Calculated properties

Pd3Au2Sn2 [C2/m] by r²SCAN → N(E_F) including spin-orbit coupling 0.35 per eV per atom